Computed values

Ga₂AsP(001) with a W overlayer / r2SCAN / interface energy: 1.95 J/m²
InP(001) with a Cd overlayer / r2SCAN / interface energy: 0.434 J/m²